Calculated properties

compound; symmetry; system; method; maximum long-time d-shell magnetic moment in the paramagnetic phase [μB]; largest instantaneous d-shell moment m_inst [μB]
WVS2Se2; #6; neutral antisite vanadium on the W sublattice (site 2 of 2), 24-atom cell; PBEsol+DMFT; 0.542; 1.844